Computed values

bixbyite Y2O3, germanium at the yttrium position (GeY), q = -1, Y site (6 × O, 2.28 Å)
functional: r2SCAN meta-GGA
remark: such values missed their lab check, which had only other elements
initial-state Y 3d core-level binding-energy shift relative to the perfect crystal, averaged over 2 atoms 4.2 Å from the defect center: -0.44 eV